DFT results

DFT (PBEsol) predicts that a neutral Ga-on-Sr antisite in SrLaGaO4 (Imm2) (under -1.5% of biaxial strain in the (100) plane, 35-atom cell) has a total spin magnetic moment of the cell of 1 μ_B.
DFT (PBE) gives a (110)-oriented surface of WGeSi (I4mm, tetragonal) (4.6 Å thick film) a density of states within about 0.2 eV of the Fermi energy of 0.886 states/eV per atom.
DFT (PBEsol) predicts that a (11-20)-oriented surface of InBNSb (R3m, rhombohedral) (9.0 Å thick film) has a density of states within about 0.2 eV of the Fermi energy of 0.287 states/eV per atom.
RPBE gives a slab model of the (100) surface of Ga<sub>2</sub>O<sub>3</sub> (~12 Å thick, outermost Ga replaced by Al) an electron affinity χ of 4.12 eV.